Computed values

We ran r2SCAN molecular dynamics on one impact of a neutral 25 eV Xe atom on Cl/Si(100) at a coverage of 10.2 atoms/nm² (starting from the clean p(2×2) buckled-dimer surface) (0° incidence (along the normal), aimed 0.1 Å from the top Si atom, passing an Cl 1.0 Å above the top at 1.85 Å and an Si at the top at 0.10 Å, slab temperature 0 K, depths from the uppermost host atom, positive into the slab) (remark: one trajectory, not a mean) and found that its E_kin of the slab at 1.3 fs is 0.00 eV, its E_kin of the slab at 11.6 fs is 0.00 eV, its E_kin of the slab at 22.3 fs is 0.01 eV, its E_kin of the slab at 33.5 fs is 0.31 eV, its E_kin of the slab at 46 fs is 3.06 eV and its E_kin of the slab at 51.9 fs is 5.99 eV.
We ran G0W0@ωB97X-D3(BJ)//ωB97X-D3(BJ) on gaseous In(SiH3)2 (name: bis(silyl)indium) (remark: not checked against measurements) and found that its electron binding energy of occupied level 1, numbered downward from the highest with degenerate levels taken together is 7.0 eV, its electron binding energy of occupied level 2, numbered downward from the highest with degenerate levels taken together is 8.8 eV, its electron binding energy of occupied level 3, numbered downward from the highest with degenerate levels taken together is 9.2 eV, its electron binding energy of occupied level 4, numbered downward from the highest with degenerate levels taken together is 12.3 eV, its electron binding energy of occupied level 5, numbered downward from the highest with degenerate levels taken together is 12.4 eV and its electron binding energy of occupied level 6, numbered downward from the highest with degenerate levels taken together is 12.9 eV.
When F in an interstitial position paired with substitutional Mg on the Si site in 4H-SiC (space group P6₃mc, no. 186) (4H polytype, charge 0, spin 1/2, on the quasi-cubic site of Si, about Cs symmetry, nucleus: C with 3 Si at 1.85 to 1.86 Å and 1 Mg at 2.19 Å, with the most spin) is calculated with HSE, the ¹³C Fermi contact term a is 58.5 MHz, the dipolar ¹³C hyperfine coupling constant T (A∥ = a_iso + 2T) is 57.9 MHz, the net spin within the atom's Voronoi cell is 0.610 electrons, the s-orbital spin population in the atom's PAW sphere is 0.019 electrons and the p-projected spin magnetization within the atom's PAW sphere is 0.327 electrons.
We ran G0W0@ωB97X-D3(BJ)//ωB97X-D3(BJ) on gaseous TeCl(NiPr2) (name: chloro(diisopropylamido)tellurium) (remark: not checked against measurements) and found that its electron binding energy of occupied level 8, numbered downward from the highest with degenerate levels taken together is 12.3 eV, its electron binding energy of occupied level 9, numbered downward from the highest with degenerate levels taken together is 13.0 eV, its electron binding energy of occupied level 10, numbered downward from the highest with degenerate levels taken together is 13.7 eV, its electron binding energy of occupied level 11, numbered downward from the highest with degenerate levels taken together is 14.3 eV, its electron binding energy of occupied level 12, numbered downward from the highest with degenerate levels taken together is 14.7 eV and its electron binding energy of occupied level 13, numbered downward from the highest with degenerate levels taken together is 15.1 eV.
We ran rev-vdW-DF2 on Sc_Si in CsCl-type RuSi(110) (Ru/Si termination, site depth 4.2 Å) (remark: this method missed its lab check on pure metals) and found that its E_sub (Sc replacing Si, solid Sc and Si as references) is -0.86 eV.
When an O vacancy close to the o-HfO₂(100)/a-SiO₂ heterointerface (0.4 Å into orthorhombic HfO₂ from interface 2, site bonded to 2 Hf) is calculated with HSE (remark: one site in one model; this method missed its lab check; includes rebonding), the mass-weighted distortion ΔQ (+2/0) is 17.3 amu^½ Å.
When the Si–vacancy pair in diamond (C) (charge +1, spin 1/2, about C2h symmetry, nucleus: C with 4 C at 1.54 to 1.56 Å, 2.49 Å from the atom with the most spin, mean of 2 alike) is calculated with PBEsol on HSE06 geometries, the ¹³C Fermi contact term a is 5.29 MHz, the dipolar ¹³C hyperfine coupling constant T (A∥ = a_iso + 2T) is 2.03 MHz and the net spin within the atom's Voronoi cell is 0.014 electrons.
We ran RPBE on r2SCAN+rVV10 geometries on a shorted capacitor of polar (Pca21) Hf0.5Zr0.5O2 (001) between V-ended VN(111) electrodes (8 cation planes thick, ordered alloy, rock-salt VN strained to fit the film, abrupt single-domain model, polarization counted from cubic fluorite) (remark: not checked against measurements) and found that its electric field in the film perpendicular to the interfaces (positive in the polarisation direction) is 2.8 MV/cm.
We ran ωB97X-D3(BJ) on the reactant complex of the gas-phase ligand exchange IrF6 + Al(N(CH3)2)3 → Ir(N(CH3)2)F5 + Al(N(CH3)2)2F (spin multiplicity 4) (remark: spin-contaminated) and found that its ΔS(298 K, 1 bar) relative to separated reactants is -160.5 J/(mol K), its d(F–Al) of the shorter extra bond linking the two reactants is 1.92 Å, its bond order (Mayer) of the shorter extra fluorine–aluminum bond joining the two reactants is 0.55, its F–Al bond length for the longer additional bond between the two reactants is 1.93 Å, its F–Al Mayer bond order (longer extra bond linking the reactants) is 0.55 and its net Hirshfeld charge on the first reactant moiety is -0.73 e.
We ran HISS on an O vacancy paired with substitutional C on the Si site in low quartz (SiO₂) (total magnetization (μB): 1 for q = +1, 0 for q = 0, metastable minimum for q = 0) (remark: one charge is never the lowest (negative U); this method missed its lab check) and found that its E(1+/0) - E_VBM is 4.02 eV and its E_CBM - E(1+/0) is 4.96 eV.
When an O atom (bonded to 2 Ga and 1 Zn at 1.80 to 1.97 Å) in amorphous In-Ga-Zn oxide (In:Ga:Zn = 1:2:1) (defect-free, quenched sample 8) is calculated with r2SCAN with semicore states (remark: such values missed their lab check; a learned potential made the glass), the electric quadrupole coupling constant C_Q of the O-17 nucleus is 5.56 MHz.
We ran r2SCAN+rVV10//rev-vdW-DF2 on the elementary step SiH₂I₂* → SiH₂I* + I* on CoSi₂(111) (Si termination) with CH₂CHCH₂ pre-adsorbed at 6.3 per nm² (1.12 nm² of surface per periodic cell) (remark: the same calculation in rev-vdW-DF2 missed its lab check on clean surfaces' barriers; the surface itself rearranges; the search may have missed a lower arrangement of the layer; a lower path may have been missed; no saddle, and the path may rise further) and found that its energy barrier of the proposed pathway from the adsorbed reactant is 2.28 eV and its E_max of the proposed path vs. gas-phase reactant is 1.78 eV.
When a vacuum-separated HfO₂ (111) slab containing 6 cation planes and constructed from the non-centrosymmetric orthorhombic structure (space group Pca2_1) (polar axis along c, 1×2 supercell (90 Å²) with 2 OH⁻ adsorbed on the positive surface and 2 H⁺ on the negative surface, 2 Al substituting for Hf and 1 oxygen vacancy, dopants in the outermost cation layer of the positive polar surface) is calculated with LDA on r2SCAN+rVV10 geometries (remark: not checked against measurements; includes a lasting rearrangement of the host; sensitive to the arrangement of H), the dopant-induced shift in the vacuum-level step ΔE_vac (P+ surface minus P− surface) is 0.19 eV.
When substitutional Bi on the P site at the P-core 30° Shockley partial in InP (space group F4̄3m, no. 216) (Burgers vector 1/6⟨112⟩, line along ⟨110⟩, glide plane (111), core structure: glide set, with its core atoms paired along the line, one defect per 16.7 Å of line) is calculated with dielectric-dependent r2SCAN hybrid on r2SCAN geometries (remark: the same calculation in r2SCAN missed its lab check in Si), the defect–dislocation binding energy for q = 0, positive for attraction is 0.36 eV.
We ran optB88-vdW//rev-vdW-DF2 on the elementary step Mo(acac)3* → Mo(CH₃C(O)CC(CH₃)O)(acac)2* + H* on Mo(110) with 14.3 Al nm⁻² preadsorbed (1.75 nm² cell, acac: acetylacetonate) (remark: the same calculation in rev-vdW-DF2 missed its lab check on clean surfaces' barriers; the clean surface was searched harder than the layer; it binds differently on the clean surface) and found that its ΔE_a,app (covered − clean), with gas-phase reference states is 4.70 eV.
When substitutional Y on the Si site in α-Si₃N₄ (Wyckoff position 6c, 4-fold coordinated by N, mean distance 1.74 Å, elemental reservoirs) is calculated with HSE (remark: an unsure finite-size correction; a hybrid suits this metal reservoir poorly; not checked against measurements), the E_f(q = -5, E_F = E_VBM) is 28.13 eV.
When K in an interstitial position in cristobalite-like GeSe₂ (space group I4̄2d, no. 122) is calculated with HSE (remark: this charge state isn't settled), the d_min(K–Se), q = -1 is 2.90 Å and the d_min(K–Se), q = -3 is 2.96 Å.
We ran r2SCAN+rVV10//rev-vdW-DF2 on the reaction BH3* → BH2* + H* on Ir(211) precovered with 3.7 B per nm² (1.09 nm² cell) (remark: the same calculation in rev-vdW-DF2 missed its lab check on clean surfaces' barriers; an adsorbed state may be short-lived; no saddle was found on the path; the top lies below the separated reactants or products) and found that its maximum energy along the proposed path relative to the separately adsorbed products is -0.20 eV.
We ran ωB97X-D3(BJ) on the transition state of the gas-phase silylation Pt(MeCp)(CH3)3 + Si2Cl6 → Pt(SiCl3)(MeCp)(CH3)2 + SiCl3CH3 (on the singlet potential energy surface) and found that its length of the developing silicon–carbon bond is 1.88 Å and its Mayer bond order of the forming Si-C bond is 1.04.
We ran GGA-PBEsol on a single In atom adsorbed on the H-passivated Ge(100)-2×1 surface with one H per dimer atom (remark: the same calculation in r2SCAN+rVV10 missed its lab check on metal adatoms) and found that its adatom binding energy relative to the free atom (negative = bound) is -1.477 eV.
When the gas-phase addition WOCl4 + HBr → W(OH)BrCl4 is calculated with transition-state theory with Eckart tunneling on CCSD(T)//ωB97X-D3(BJ) (remark: not checked against measurements; may be far slower at low pressure; its basis overbinds saddles with such heavy atoms, so the barrier is probably too low), the log10 k at 100 °C (high-pressure limit, k in cm³ molecule⁻¹ s⁻¹) is -26.0, the log10 k at 200 °C (high-pressure limit, k in cm³ molecule⁻¹ s⁻¹) is -23.4, the log10 k at 300 °C (high-pressure limit, k in cm³ molecule⁻¹ s⁻¹) is -21.6 and the log10 k at 400 °C (high-pressure limit, k in cm³ molecule⁻¹ s⁻¹) is -20.4.
We ran a mean-field microkinetic model on rev-vdW-DF2 (worse than guessing on published processes) on thermal ALD of TiSi on Si-terminated TiSi(210) (axes b < c < a) from Ti(CH3)2Cp2, then SiH2I2 (doses: 10 Pa for 2 s then 100 Pa for 10 s, with 5 s purges) (remark: this model missed its lab check; growth from the precursor alone may be false; the model has no sink for the precursor's carbon, so any that stays limits growth; some by-products' volatility is assumed; no growth of TiSi, with solid SiC favoured; that may be false, as this functional puts deposition too far uphill; not yet steady) and found that its net growth per cycle (GPC) of Si at 300 °C is 0.00 atoms/nm² and its net growth per cycle (GPC) of Ti at 300 °C is 0.00 atoms/nm².
We ran r²SCAN on an O atom (bonded to 3 In; to 4 In without the defect; 2.77 Å from the defect) at an O vacancy (charge +2; the missing O was bonded to 4 In; nearest metals In at 2.4 Å, In at 2.4 Å, In at 2.6 Å, In at 2.7 Å and In at 3.6 Å) in a-In-Zn-O (cation ratio In:Zn = 5:1) (remark: not checked against measurements; a learned potential made the glass; without the cell's charged background, about 0.2 eV higher per unit of positive charge; with the core hole its sign may differ) and found that its ΔE_B(O 1s, initial state) with respect to the pristine-film O average is 0.10 eV and its initial-state O 1s core-level shift (CLS) from the same atom's binding energy in the pristine structure is 0.33 eV.
When the gas-phase insertion Pt(CH3)3Cp + SiF2 → Pt(SiF2CH3)(CH3)2Cp is calculated with PW6B95-D3(BJ)//ωB97X-D3(BJ) (remark: the same calculation in ωB97M-V missed its lab check on transition metals' reaction enthalpies), the enthalpy change of the reaction at 298 K is -284.1 kJ mol⁻¹.
When Sn on As's site in Al4Sb3As (space group P-43m) (an ordered alloy) is calculated with r2SCAN+rVV10, the net atomic charge of Sn from Bader analysis, defect charge state 0 is -1.61 e and the net atomic charge of Sn from Bader analysis, defect charge state -1 is -1.89 e.
We ran ωB97X-D3(BJ) on the product-side complex on the gas-phase ligand-exchange pathway from TaH(CH₃)₂Cl₂ + BH₃ to TaH₂(CH₃)Cl₂ + BH₂CH₃ (multiplicity = 1) and found that its ΔS(298 K, 1 bar) relative to separated reactants is -168.3 J/(mol K), its tantalum–boron interatomic distance for the additional bond joining the reactants is 2.25 Å, its Mayer bond order of the additional Ta–B bond between the two reactants is 0.61, its d(Ta–H) of the shorter extra bond linking the two reactants is 1.95 Å, its bond order (Mayer) of the shorter extra tantalum–hydrogen bond joining the two reactants is 0.40 and its Ta–H bond length for the longer additional bond between the two reactants is 2.20 Å.
We ran r²SCAN on wurtzite AlN with 16.7% Y on the cation sublattice, the Y atoms occupying only every other basal plane (unstressed, Al₄₀Y₈N₄₈ simulation cell, collective (uniform) polarization switching through a layered hexagonal intermediate structure) (remark: not checked against measurements) and found that its switching barrier E_b is 272.0 meV per formula unit and its energy of the switched state referenced to the as-built state, dopants staying on the same sites is -0.1 meV per formula unit.
When (0001) cleavage with Au replacing Co atoms at the fracture plane in Co (space group P6₃/mmc, no. 194) (gold sheet concentration 4.78/nm², equivalent to 1 in every 4 primitive planar cells, neutral supercell, split at an interlayer distance of 1.98 Å) is calculated with GGA-PBEsol (remark: not checked against measurements), the relaxed W_sep (total for the two surfaces) is 4.09 J/m².
We ran r2SCAN with a full core hole on an O atom (neighbours In at 2.13 Å (which has 5 O), In at 2.13 Å (6 O), In at 2.14 Å (6 O), In at 2.35 Å (5 O)) in amorphous In-Ga-Zn-O (In:Ga:Zn = 3:1:1) (no defects, quench #8, broadening = 1 eV, energy calibrated to expt. ZnO peak) (remark: such values missed their lab check; a learned potential made the glass) and found that its O K-edge onset energy (σ = 0.25 Mb) is 531.80 eV, its E_centroid (O K-edge XAS, 528–548 eV) is 538.18 eV, its photon energy of the 1st of 2 absorption maxima at the oxygen K edge is 533.2 eV and its E_peak (O K-edge XAS, 2nd of 2 peaks) is 538.5 eV.
We ran r²SCAN on a N vacancy paired with substitutional Ge on the Ga site in wurtzite GaN (space group P6₃mc, no. 186) (M_tot = 1 μ_B at q = +1, M_tot = 0 μ_B at q = 0) (remark: this method missed its lab check) and found that its E(1+/0) - E_VBM is 1.92 eV and its E_CBM - E(1+/0) is 0.45 eV.
When substitutional Bi on the Al site in YAl₃N₄ (space group Cm, no. 8) (ordered compound, not a random alloy, Wyckoff site 2a, 4 × N at d_avg = 1.96 Å) is calculated with r²SCAN, the number of unpaired electrons per defect of charge +2 is 0.0, the number of unpaired electrons per defect of charge +1 is 1, the number of unpaired electrons per defect of charge 0 is 0.0, the number of unpaired electrons per defect of charge -1 is 1, the number of unpaired electrons per defect of charge -2 is 0.0 and the on-site magnetic moment of Bi in the +1 charge state, integrated over the PAW sphere is 0.03 μ_B.
We ran HSE on substitutional Ti on the Al site paired with substitutional Si on the Al site in wurtzite AlN (charge -1, spin 3/2, about C1 symmetry, nucleus: N with 4 Al at 1.85 to 1.91 Å, 3.51 Å from the atom with the most spin) and found that its nitrogen-14 hyperfine interaction tensor eigenvalue closest to zero is 14.2 MHz, its principal component of A(¹⁴N) with the second-largest magnitude is 14.3 MHz, its ¹⁴N HFC tensor principal value of greatest magnitude is 17.0 MHz and its core-polarization correction to the ¹⁴N Fermi-contact hyperfine coupling is -0.58 MHz.